DFT results

Task: estimate the r²SCAN+rVV10 result for the reaction O-H* + MoCl5 → O-MoCl4* + HCl at a full inhibitor layer of acetic acid (bound by AcOH + OH* → C2H3O2* + H2O; 4.5 per nm²), less one molecule per cell, on hydroxylated monoclinic ZrO2(-111), with 4.5 bridging OH per nm² (1.33 nm² cell) (remark: not checked against measurements; an unconfirmed saddle).
Answer: transition-state energy referenced to the reactants at infinite separation -0.52 eV, activation barrier from the adsorbed state 0.47 eV and E$_{TS}$(inhibited) − E$_{TS}$(uninhibited), each at its best site 1.57 eV

Q: What does rev-vdW-DF2//r²SCAN+rVV10 give for the reaction Hf(NMe2)4 → Hf(NMe2)3* + NMe2* (Hf(NMe2)4 = tetrakis(dimethylamido)hafnium) at a full inhibitor layer of butanoic acid (bound by nPrCOOH → C4H7O2* + ½ H2; 6.3 per nm²) on bare Ru(0001) (1.57 nm² cell) (remark: not checked against measurements; a structure isn't fully relaxed; a surface atom is drawn up, over an unknown barrier; from a constrained structure, not a true saddle; the inhibitors move aside, over an unknown barrier)?
A: The transition-state energy referenced to the reactants at infinite separation is 6.83 eV, the activation barrier from the adsorbed state is 7.31 eV and the E$_{TS}$(inhibited) − E$_{TS}$(uninhibited), each at its best site is 9.39 eV.

Task: estimate the rev-vdW-DF2//r²SCAN+rVV10 result for the reaction [C2H3O2]* + Ru(chd)(CO)3 → [C2H3O2]Ru(chd)(CO)2* + CO (Ru(chd)(CO)3 = tricarbonyl(1,3-cyclohexadiene)ruthenium) at a full inhibitor layer of acetic acid (bound by AcOH → C2H3O2* + ½ H2; 5.6 per nm²), less one molecule per cell, on bare TiN(100) slab (supercell area of 1.78 nm²) (remark: not checked against measurements; from a constrained structure, not a true saddle; its electronic state is in doubt).
Answer: transition-state energy referenced to the reactants at infinite separation 2.43 eV and activation barrier from the adsorbed state 3.44 eV

Task: estimate the HSE06-D3(BJ)//r²SCAN+rVV10 result for the reaction O-[C3H9Si]* + Hf(MeCp)2Me(OMe) → O-Hf(MeCp)2(OMe)* + [C3H9Si]Me (Hf(MeCp)2Me(OMe) = methoxo(methyl)bis(methylcyclopentadienyl)hafnium) at a full inhibitor layer of (dimethylamino)trimethylsilane (bound by SiMe3(NMe2) + H* → SiC3H9* + C2H7N; 2.5 per nm²), less one molecule per cell, on amorphous HfO$_{2}$ surface with an OH density of 6.7 nm⁻² (supercell area of 1.19 nm²) (remark: not checked against measurements; an unconfirmed saddle; one patch of a glass that a learned potential made).
Answer: transition-state energy referenced to the reactants at infinite separation 1.81 eV and activation barrier from the adsorbed state 3.19 eV